First-principles data

With HSE06, we obtain for triclinic K2Ti12O25 (#1) a density of 3.55 g/cm³ and an energy above competing phases of 15 meV/atom. With r2SCAN+rVV10, we obtain for monoclinic Sr2Cu2ZrS5 (#12) a density of 4.52 g/cm³, an energy above competing phases of -42 meV/atom and a cohesive energy of 5.00 eV/atom. With r2SCAN, we obtain for orthorhombic Sm3Rh3Al (#63) a density of 8.79 g/cm³, an energy above competing phases of -2 meV/atom and a states at Fermi level of 0.49 per eV per atom. With r2SCAN+rVV10, we obtain for Li2Sr2Zn (C2/c) a density of 2.76 g/cm³, an energy above competing phases of 30 meV/atom, a cohesive energy of 1.81 eV/atom and a states at Fermi level of 0.83 per eV per atom. Calculations on orthorhombic Nb8Fe (#69) with r2SCAN+rVV10 yield a density of 8.62 g/cm³, an energy above competing phases of 56 meV/atom, a cohesive energy of 6.52 eV/atom and a states at Fermi level of 1.10 per eV per atom. With r2SCAN+rVV10, we obtain for orthorhombic Pd2Bi (#36) a density of 12.45 g/cm³, an energy above competing phases of 47 meV/atom, a cohesive energy of 4.02 eV/atom and a states at Fermi level of 0.26 per eV per atom. With r2SCAN, we obtain for orthorhombic MnRhGe (#46) a density of 8.68 g/cm³, an energy above competing phases of -81 meV/atom, a cohesive energy of 4.71 eV/atom and a states at Fermi level of 0.37 per eV per atom. Calculations on tetragonal Sr2Ca2As2O (#139) with r2SCAN+rVV10 yield a density of 4.12 g/cm³, an energy above competing phases of -82 meV/atom and a cohesive energy of 4.48 eV/atom. Calculations on Y3Rh2Au3 (P-62m) with r2SCAN yield a density of 10.67 g/cm³, an energy above competing phases of -1 meV/atom, a cohesive energy of 5.06 eV/atom and a states at Fermi level of 0.45 per eV per atom. Calculations on BaCu2SnS4 (P3121) with r2SCAN+rVV10 yield a density of 4.66 g/cm³, an energy above competing phases of -9 meV/atom and a cohesive energy of 4.26 eV/atom. Experimentally, BaCu2SnS4 (trigonal, P31) has a density of 4.616 g/cm³ (single crystal, calculated from X-ray cell). With r2SCAN+U, we obtain for tetragonal Bi2CuO4 (#130) a density of 8.57 g/cm³ and an energy above competing phases of -29 meV/atom. As measured, it has a density of 8.56 g/cm³. Calculations on monoclinic La3Ga3Al (#12) with r2SCAN+rVV10 yield a density of 6.03 g/cm³, an energy above competing phases of 17 meV/atom, a cohesive energy of 4.32 eV/atom and a states at Fermi level of 0.58 per eV per atom. Calculations on trigonal BaInSn (#156) with r2SCAN yield a density of 5.77 g/cm³, an energy above competing phases of 28 meV/atom, a cohesive energy of 3.24 eV/atom and a states at Fermi level of 0.42 per eV per atom. Calculations on tetragonal AgZn2InTe4 (#82) with r2SCAN+rVV10 yield a density of 5.86 g/cm³, an energy above competing phases of 7 meV/atom and a cohesive energy of 2.82 eV/atom. Calculations on tetragonal AgCu2SbTe4 (#121) with r2SCAN+rVV10 yield a density of 6.20 g/cm³, an energy above competing phases of 43 meV/atom, a cohesive energy of 3.08 eV/atom and a states at Fermi level of 0.12 per eV per atom. With r2SCAN, we obtain for monoclinic CaGe4O9 (#5) a density of 4.65 g/cm³, an energy above competing phases of 27 meV/atom and a cohesive energy of 5.14 eV/atom. Experiment gives CaGe4O9 (hexagonal) a density of 4.61 g/cm³. With r2SCAN, we obtain for tetragonal VTcAl (#107) a density of 6.92 g/cm³, an energy above competing phases of -29 meV/atom, a cohesive energy of 5.33 eV/atom and a states at Fermi level of 0.30 per eV per atom. Calculations on cubic Co2AlSi (#225) with r2SCAN yield a density of 6.65 g/cm³, an energy above competing phases of -3 meV/atom, a cohesive energy of 4.95 eV/atom and a states at Fermi level of 0.25 per eV per atom. With PBEsol, we obtain for rhombohedral Ga3O3N (#166) a density of 6.25 g/cm³ and an energy above competing phases of 37 meV/atom. With r2SCAN, we obtain for cubic Co (#225) a density of 9.04 g/cm³, an energy above competing phases of 9 meV/atom, a cohesive energy of 4.70 eV/atom and a states at Fermi level of 0.61 per eV per atom. Experimentally, Co (Fm-3m) has a density of 8.8 g/cm³ (fcc, 298 K) and a cohesive energy of 4.28 eV per atom (heat of sublimation at melting point). With r2SCAN, we obtain for inverse Heusler Fe2CoGa a density of 8.51 g/cm³, an energy above competing phases of 70 meV/atom, a cohesive energy of 4.33 eV/atom and a states at Fermi level of 0.69 per eV per atom. Calculations on monoclinic Al3BN4 (#8) with r2SCAN+rVV10 yield a density of 3.32 g/cm³, an energy above competing phases of 251 meV/atom and a cohesive energy of 5.95 eV/atom. With r2SCAN, we obtain for delafossite CuInO2 a density of 6.39 g/cm³, an energy above competing phases of 21 meV/atom and a cohesive energy of 4.32 eV/atom. With r2SCAN+rVV10, we obtain for monoclinic PbCu2CdTe2S2 (#5) a density of 6.15 g/cm³, an energy above competing phases of 118 meV/atom, a cohesive energy of 3.27 eV/atom and a states at Fermi level of 0.16 per eV per atom. With r2SCAN+U, we obtain for Zn2Fe7O12 (I41/amd) a density of 5.21 g/cm³ and an energy above competing phases of 6 meV/atom. Calculations on monoclinic MgFe2Mo2O8Cl2 (#12) with r2SCAN yield a density of 3.56 g/cm³, an energy above competing phases of 26 meV/atom and a cohesive energy of 5.14 eV/atom. With r2SCAN, we obtain for pyrite-type PdN2 (#205) a density of 7.02 g/cm³, an energy above competing phases of 433 meV/atom, a cohesive energy of 4.14 eV/atom and a states at Fermi level of 0.04 per eV per atom. With r2SCAN+U, we obtain for monoclinic CaLaFeMoO6 (#7) a density of 5.82 g/cm³ and an energy above competing phases of 17 meV/atom. Calculations on hexagonal Nd5CuBi3 (#193) with r2SCAN+rVV10 yield a density of 9.00 g/cm³, an energy above competing phases of 20 meV/atom and a states at Fermi level of 0.87 per eV per atom. Calculations on orthorhombic CaBi2Ta2O9 with r2SCAN yield a density of 8.55 g/cm³, an energy above competing phases of -25 meV/atom and a cohesive energy of 6.04 eV/atom. Calculations on Sc4O (Cmce) with r2SCAN+rVV10 yield a density of 3.39 g/cm³, an energy above competing phases of 21 meV/atom, a cohesive energy of 5.23 eV/atom and a states at Fermi level of 0.79 per eV per atom. With HSE06, we obtain for Ga8As7P (F-43m) a density of 5.11 g/cm³ and an energy above competing phases of 4 meV/atom.